DFT results

Formula & Space group & Case & Theory & Remark & Result \\
\hline
NbP (niobium monophosphide) & I4₁md & freestanding 1.09-nm-thick (112)-oriented thin film, thickness: 10 atomic layers, surfaces: nonequivalent, top termination: Nb & RPBE on rescaled r²SCAN geometries & functionals differ widely on its moments & density of states at the Fermi level 0.446 states/(eV atom) \\
elementary step *C₆H₆ → *cyclo[CCHCHCHCHCH] + *H on the Ru(0001) facet & - & - & optB88-vdW//rev-vdW-DF2 & the same calculation in rev-vdW-DF2 missed its lab check & energy barrier for the surface reaction from the adsorbed initial state 0.90 eV; transition-state energy relative to the gas-phase reactant -1.30 eV \\
interstitial O₂ molecule in a-InZnO with In:Zn = 2:1 & - & at a site beside a void where it rests at charge 0 as a triplet O2 molecule, with O bonded to Zn at 2.20 Å, and O bonded to Zn at 2.22 Å & HSE06 & a learned potential made the glass; not checked against measurements, and a related check on crystals missed; one site in one model; includes a lasting rearrangement of the glass & transition level ε(0/-) measured down from the CBM 0.79 eV; transition level ε(-/2-) measured down from the CBM 0.73 eV \\
β-Si3N4(0001) with 6.0 NH2 and 6.0 NH per nm² & - & etch step (*N)2(*NH)Si(CH3) + HF(g) → (*N)2SiF(CH3)···*NH2 (HF adding across the Si-N back bond (to *NH)), 1.50 nm² cell & r²SCAN+rVV10 & charges from the smooth valence density & sum of the Bader charges of the atoms from the gas phase at the TS -0.30 e; Σq_Bader (gas-derived atoms, products adsorbed) -0.38 e \\
amorphous SiO2 with 4.1 OH per nm² & - & reaction O-[C5H13O2Si]* + HfI4 → O-HfI3* + [C5H13O2Si]I at a full inhibitor layer of trimethoxy(propyl)silane (bound by Si(nPr)(OMe)3 + H* → SiC5H13O2* + CH4O; 2.8 per nm²), 1.45 nm² cell & r²SCAN+rVV10 & an unconfirmed saddle; one patch of a glass that a learned potential made; the slab has a lower form & reacting Si···I separation at the transition state 3.66 angstrom; reacting Hf···O separation at the transition state 2.25 angstrom; reacting Si···O separation at the transition state 2.47 angstrom; reacting Hf···I separation at the transition state 2.81 angstrom \\
TaN (tantalum(III) nitride) & P-6m2 & randomly distributed substitutional O on N sites, N-site fraction 6%, overall site fraction 2.9/100 & PBEsol & - & calculated density 15.2 g/cm³; relative volume difference from the pristine crystal with the same number of sites (uncertain by 0.5 percentage points or more) 0.1 % \\
adsorbate-free Si(100) with buckled Si-Si dimers in a p(2×2) arrangement & - & Cl atom (in ClSi; bonded to Si) of reacted SiCl2 (split into ClSi (on Si) and Cl (on Si)), θ = 0.85 nm⁻² & r²SCAN ΔSCF on r²SCAN+rVV10 geometries & not checked against measurements; other products may be lower & Cl 2p3/2 BE shift (reference: Cl attached to Si in SiCl₂ vapor) -1.78 eV; ΔBE_initial(Cl 2p3/2) vs. Cl bonded to Si in SiCl₂(g) 0.44 eV; Cl 2p3/2 core-level shift minus its initial-state part, relative to Cl bonded to Si in gas-phase SiCl₂ -2.22 eV \\
the gas-phase dissociative ionization e⁻ + RuFCl → RuF⁺ + Cl + 2 e⁻ & - & - & CCSD(T)//ωB97X-D3(BJ) & not checked against measurements & thermodynamic threshold (T = 0 K) 12.50 eV \\
amorphous InGaZnO₄ cooled from the melt at 270 K/ps & - & Ga atom (bonded to 4 O at 1.82 to 1.91 Å), undefected host, quenched structure no. 6 & LAK on r²SCAN geometries & such values missed their lab check; a learned potential made the glass & nuclear quadrupole coupling constant C_Q of ⁷¹Ga -24.5 MHz \\
Si(110) with H termination away from the reaction site & - & reaction SiH3* → SiH* + H2(g) (elimination from an adsorbed fragment; the group's H leaves with one of its own H atoms) at two bonded surface atoms (Ge-SiH3 and Ge-H), surface supercell of 1.25 nm² & rev-vdW-DF2//r²SCAN+rVV10 & not checked against measurements & forward activation energy 2.02 eV; reverse activation energy from the adsorbed products 0.27 eV \\
antiphase boundary on (0 1 1) with displacement vector 1/2[1 0 0] in fluorite PtAl2 & - & - & r²SCAN + Landauer transport & this method missed its lab check on pure metals' clean boundaries & resistance-area product 0.872 fΩ m²; average electron reflection coefficient 43.9 %; conductance per area from the Landauer formula 0.5036 ×10¹⁵ S/m² \\
Al(CH3)3 adsorbed on Al-terminated θ-CuAl2(001) precovered with 1.6 acac per nm² & - & 1.83 nm² cell, acac: acetylacetonate & RPBE//rev-vdW-DF2 & the same calculation in rev-vdW-DF2 missed its lab check on clean surfaces; the surface itself rearranges & energy of adsorption (negative = exothermic) 0.07 eV \\
tantalum-doped 2H-MoTe₂ (P63/mmc) at a doping level of 4.1×10²⁰ atoms/cm³ (3.12% Mo-site substitution) & - & neutral dopants periodically arranged in the layered bulk, cell fixed to the undoped r2SCAN+rVV10 one, spin-orbit interaction omitted & TASK on r²SCAN+rVV10 geometries & not checked against measurements & hole Fermi energy E_v − E_F of the undoped host at equal hole density in the rigid-band approximation 0.113 eV; Fermi-level density of states N(E_F) for the same number of holes in rigid host bands 6.8e+21 per eV per cm³ \\
Si-N bond breaking by H₃PO₄(aq) in SiCN modeled as a Si(OH)₃-NHCH₃ cluster & - & explicit solvation by 3 further H2O, 1 mol dm⁻³ etchant, by an associative mechanism & ωB97M-V/C-PCM//B3LYP-D4 & this method missed its lab check; the change with temperature is unreliable; ωB97M-V's Si-N barriers are far below those from measured etch rates & common logarithm of the transition-state theory (TST) rate per bond per second in 1 molar etchant at 80 °C 9.5; common logarithm of the transition-state theory (TST) rate per bond per second in 1 molar etchant at 160 °C 10.3 \\
monoclinic gallium sesquioxide & - & (Li_Ga–Liᵢ) defect complex, most stable geometry for each charge state & DD-r²SCAN & not checked against measurements & lowest principal value of the elastic dipole tensor for q = -1, E_F = E_VBM (positive = expansive) 1.5 eV; middle of the three eigenvalues of the elastic dipole P, charge state q = -1, Fermi level pinned at the VBM, P > 0 for expansion 7.6 eV; highest principal component of the elastic dipole tensor, P_max (charge state -1, Fermi level at the valence band maximum, positive for expansion of the host) 13.3 eV \\
HfZrO₄ (hafnium zirconate) & Pc & V_O defect, polar orthorhombic phase, Hf and Zr in alternate (001) planes, charge +2, on the O site with 2 Hf at 2.04 to 2.14 Å and 1 Zr at 2.17 Å, atom: O with 2 Hf at 2.09 to 2.10 Å and 1 Zr at 2.25 Å, 2.4 Å from the defect & HSE06 ΔSCF on r²SCAN geometries & such values missed their lab check & O 1s BE shift referenced to the same crystallographic site in the pristine host 0.59 eV; O 1s binding energy minus its site-averaged value in the defect-free lattice 0.35 eV \\
CH₂NH(ads) on Al₃Ta(110) with Al termination & - & - & RPBE//rev-vdW-DF2 & the same calculation in rev-vdW-DF2 missed its lab check on binding energies & harmonic Gibbs free energy of adsorption at 10 Pa and 200 °C 0.55 eV; harmonic Gibbs free energy of adsorption at 10 Pa and 300 °C 0.82 eV; harmonic Gibbs free energy of adsorption at 10 Pa and 400 °C 1.10 eV \\
Ir(cyclo[C(CH2)CHCHCHCH])(cod) adsorbed on Ir(111) & - & cod: 1,5-cyclooctadiene & rev-vdW-DF2 & - & nearest-neighbor distance from adsorbate Ir to surface Ir 2.56 angstrom; minimum adsorbate–surface C–Ir distance 2.10 angstrom; longest carbon-carbon bond length in the adsorbate 1.54 angstrom; d_max(Ir-C) within the adsorbate 2.23 angstrom \\
bare TiN(100) & - & reaction [CH3O]* + Ru(EtCp)(dmpd) → dmpd* + [CH3O]Ru(EtCp) (Ru(EtCp)(dmpd) = (2,4-dimethylpentadienyl)(ethylcyclopentadienyl)ruthenium) at a full inhibitor layer of trimethoxy(propyl)silane (bound by Si(nPr)(OMe)3 → SiC5H13O2* + CH3O*; 1.7 per nm²), 1.78 nm² cell & rev-vdW-DF2//r²SCAN+rVV10 & not checked against measurements; from a constrained structure, not a true saddle & energy of the transition state with respect to the separated reactants 4.76 eV \\
free-standing HfO₂ slab (parent phase: monoclinic P21/c, orientation: (-111), cation layers: 6) & - & bare, doped with 1 Nb for Hf and 1 N for O per 44 Å² cell, dopants in the outermost cation layer & PBEsol on r²SCAN+rVV10 geometries & the same calculation in r2SCAN+rVV10 missed its lab check & segregation energy from the film's middle (negative if favorable) -0.480 eV per Nb \\
an isolated pair of neutral B and Ta atoms & - & lowest electronic state found, relative to the separate atoms & scalar-relativistic CCSD(T) & not checked against measurements; lacks spin-orbit coupling, which matters here & V(r = 1.5 Å) 0.970 eV; V(r = 1.6 Å) -0.765 eV; V(r = 1.8 Å) -2.226 eV \\
short-circuited RhAl(110)/Hf₀.₅Zr₀.₅O₂(001)/RhAl(110) capacitor with a ferroelectric Pca2_1 film & - & 8 cation planes thick, ordered alloy, CsCl-type RhAl strained to fit the film, abrupt single-domain model, polarization counted from cubic fluorite, at the interface that the polarization points toward & r²SCAN+rVV10 & not checked against measurements & areal number density of film Zr to electrode Al contacts 6.3 per nm²; d_min(Zr_film–Al_electrode) 2.93 angstrom; average length of interfacial contacts between Zr atoms of the film and Al atoms of the electrode 3.11 angstrom; areal number density of film Hf to electrode Al contacts 7.6 per nm²; d_min(Hf_film–Al_electrode) 2.93 angstrom; average length of interfacial contacts between Hf atoms of the film and Al atoms of the electrode 3.18 angstrom \\
aqueous conversion of [Al(C6H8N3O2)(H2O)3]²⁺ (octahedral, singlet, ligand bound by 1 amine N, 1 carboxyl O and 1 ring N, protonated at ring N) to [Al(C6H10N3O2)(OH)2(H2O)2]²⁺ (trigonal bipyramidal, singlet, ligand bound by 1 carboxyl O, protonated at amine N and ring N ×2) & - & balanced by liquid water; ligand, in any protonation state: L-histidinate & PBE0-D3(BJ)/SMD//B3LYP-D4 with no outer waters & not checked against measurements & standard Gibbs energy change (ΔG°, 25 °C) 2.5 kJ/mol \\
substitutional Cl at the O site in a-InGaZnO with In:Ga:Zn = 5:1:3 & - & O site with d(O–Ga) = 1.79 Å, d(O–Zn) = 1.88 Å, d(O–In) = 2.10 Å in the defect-free cell & HISS & a learned potential made the glass; not checked against measurements; one site in one model & transition level ε(+/-) measured down from the CBM -0.76 eV \\
bare (100) face of W & - & one impact of a neutral 15 eV He atom, incident along the normal, on a line that passes 0.42 Å from W at the top and 1.76 Å from W 1.5 Å below the top, slab at 0 K, at the moment of the greatest force on the projectile & RPBE on r²SCAN geometries & not checked against measurements; one trajectory, not a mean & potential energy V (zero for the slab at rest with the projectile far away) 13.54 eV \\
perovskite CaTiO3 & - & (001) film at -3% biaxial strain, space group Pm, pseudocubic axes a ≤ b, single domain at 0 K and fixed strain & PBEsol & the same calculation in r2SCAN+rVV10 missed its lab check; the cell is polar, so this may be a frozen ferroelectric's response; r2SCAN+rVV10 overestimates undoped CaTiO3's permittivity & isotropic average of the static dielectric tensor 50.3; static relative permittivity along the film normal 37.8; zero-frequency relative permittivity along a 55.9; static dielectric constant along b 57.3; static dielectric tensor component ε_cc 37.8 \\
Be/F co-substituted anatase TiO₂ with 1 Be on the Ti sublattice and 2 F on the O sublattice per 8 f.u. & - & stress-free P1 structure, lowest-energy arrangement identified & r²SCAN+rVV10 & not checked against measurements & O weight at the valence band maximum (VBM) 0.97; proportion of the conduction band edge derived from titanium states 0.97 \\
HfCl₃ on the Hf/N-terminated (100) surface of HfN & - & - & r²SCAN+rVV10//rev-vdW-DF2 & the same calculation in rev-vdW-DF2 missed its lab check & energy of adsorption (negative = exothermic) -4.57 eV; reaction energy of formation from solid hafnium, gaseous HCl and gaseous H₂ -7.38 eV \\
vacancy of Mo beside O on S's site in free-standing monolayer 2H-MoS2 & - & - & HSE06 & such sites, shapes and spins missed their lab check & q_Bader(O), charge state -1 -1.00 e; overall spin moment when the charge is -2 0.0 μB; d_min(O–Mo) in charge state -2 1.87 angstrom; q_Bader(O), charge state -2 -1.00 e \\
amorphous Al₂O₃ on an amorphous SiO₂ substrate & - & O atom (bonded to 3 Al at 1.79 to 1.90 Å; 3.4 Å from the defect's centre; 3.8 Å into the amorphous Al2O3 from the interface) at an O vacancy (charge +2; 4.4 Å into the amorphous Al2O3 from the interface) in a stack & HSE06 ΔSCF & atoms' shifts narrowly missed their lab check; one small model of the interface; includes a wider rearrangement of the stack & O 1s XPS peak shift toward higher binding energy from the average position inside the amorphous Al₂O₃ before the defect is introduced 1.18 eV \\
the reaction CH3F* → CH3* + F* on Al/Ni-terminated NiAl(110) & - & - & RPBE//rev-vdW-DF2 & the reactant is unbound in this method, so this means little & energy barrier for the surface reaction from the adsorbed initial state 0.76 eV \\
Cu₂O(100) with 5.6 bridging OH/nm² (model of native copper oxide) & - & reaction HfCp(NMe2)3 → Hf(C5H5)(NMe2)2* + NMe2* (with further changes of bonds; HfCp(NMe2)3 = (cyclopentadienyl)tris(dimethylamido)hafnium), supercell area of 1.43 nm² & optB88-vdW//r²SCAN+rVV10 & not checked against measurements; other bonds change too & final-state energy with products adsorbed, relative to reactants at infinite separation -2.04 eV \\